Computed values

| formula | space group | system | functional | remark | result |
|---|---|---|---|---|---|
| (110)-oriented aluminum with 8.9 × 10¹⁴ chlorine atoms/cm² added to its bare surface | - | recoil ejection of AlCl2 from the surface, whole AlCl₂ group kicked along the outward surface normal, 2 Al–Cl bonds to the surface, group's Al atom 1.66 Å below the topmost atom, 0.90 nm² cell, 0 K | r²SCAN molecular dynamics | not checked against measurements | outward E_kin of AlCl₃ after escape (estimate for 3.329 eV recoil) 0.29 eV; outward E_kin of AlCl₃ after escape (estimate for 3.782 eV recoil) 0.62 eV; outward E_kin of AlCl₃ after escape (estimate for 4.883 eV recoil) 0.91 eV; outward E_kin of AlCl₃ after escape (estimate for 5.626 eV recoil) 1.08 eV |
| LaCl₃ (10-10) surface | - | reaction La(acnac)3* → La vacancy + La(acnac)3(g) (acnac = 4-iminopent-2-en-2-olate) at a top La atom (originally bonded to 8 Cl), cell area 1.96 nm² | r²SCAN+rVV10 | not checked against measurements; a state may be metastable | energy cost of releasing the etch product from the surface into the gas phase 4.54 eV |
| reaction cyclo[C(CH3)CH2CH2CHCH]* → MeCpH* + H* on Al-terminated D023-ZrAl3(110) | - | MeCpH: 1-methylcyclopentadiene | harmonic transition-state theory on r²SCAN+rVV10//rev-vdW-DF2 | the same calculation in rev-vdW-DF2 missed its lab check on barriers | decadic logarithm of the forward rate coefficient in s⁻¹ at 200 °C 1.6; decadic logarithm of the forward rate coefficient in s⁻¹ at 300 °C 3.7; decadic logarithm of the forward rate coefficient in s⁻¹ at 400 °C 5.1; log10 of the backward rate constant in site⁻¹ s⁻¹ at 300 °C and unit coverages 6.2 |
| diamond (Fd-3m) with Sn on 1.56% of the C sites (2.8×10²¹ cm⁻³) | - | periodic array of neutral dopants, at the undoped r2SCAN lattice, no spin-orbit coupling | r²SCAN | not checked against measurements | doping-induced shift of the lowest level of the split conduction band edge -0.094 eV; unfolded spectral weight of the lowest component of the split conduction band minimum 47 %; doping-induced shift of the second-lowest level of the split conduction band edge 0.036 eV; Bloch spectral weight of the next-to-lowest level of the split CB edge 44 % |
| zirconium disilicide (ZrSi₂) | Cmcm | hydrogen displaced off-center from the silicon lattice site, 4c Si position, closest atom Si at 2.60 Å | r²SCAN + defect scattering theory | not checked against measurements; another form may be the real one | specific residual resistivity along the a axis (dilute limit) 13.9 μΩ cm per at.% |
| tungstenite (tungsten(IV) sulfide) | P6₃/mmc | Hᵢ, total magnetic moment 0 μB for q = +1 and 1 μB for q = 0, metastable configuration at q = +1 | HISS | from an extrapolated curve; such values missed their lab check | Franck–Condon energy EFC in final charge state 0, from the ground-state geometry of initial charge state +1 0.73 eV |
| HCOOH* + F* → HCOO* + HF* on Mo(321) (10.8 F/nm² precoverage) | - | A = 1.11 nm² | RPBE//rev-vdW-DF2 | - | activation energy relative to the separately adsorbed reactants 1.21 eV; ETS − E(separately adsorbed products) 1.10 eV |
| α-aluminum(III) oxide | R-3c | nearest-neighbor Zn(Al)–C(O) pair, q = 0, S = 1/2, approximately C1 symmetry | HSE | this charge is never the stable one | total aluminum spin population 0.07 electrons; total carbon spin population 0.69 electrons; total oxygen spin population 0.21 electrons; total zinc spin population 0.03 electrons |